Computed values

Q: What does r2SCAN meta-GGA give for a (111)-oriented slab of Cu3Sn (approximately 9 Å thick)?
A: The work function φ is 4.67 eV.

Task: estimate the WC result for the (001) surface of La5Pt2 (space group C2/c) (7.2 Å film).
Answer: work function φ 2.14 eV

Task: estimate the BEEF-vdW result for a 2D sheet of NbSe5 (space group Cmcm) (1L) (remark: doubtful).
Answer: work function φ 4.52 eV

Task: estimate the HSE12s result for the Au2Ag7 (10-10) surface (space group P-62m) (13.7 Å thin film) (remark: doubtful).
Answer: work function φ 4.39 eV